{"formula": "ligand-elimination step Ir(CH2CHCH2)* + H* → Ir* + CH3CHCH2* on Ir(111)", "xc": "rev-vdW-DF2", "remark": "the saddle is only one stage's, and another may be higher; DFT didn't follow the whole path", "stretched Ir-C bond length in the TS geometry (bond breaking) [Å]": 2.76, "transition-state C–H distance for the bond being formed [Å]": 1.10, "imaginary frequency of the transition state (magnitude, rigid slab) [cm^-1]": 86, "net adsorbate charge at the transition state from Bader analysis [e]": -0.15, "ΔE_ZPE‡ for the forward reaction [eV]": 0.04}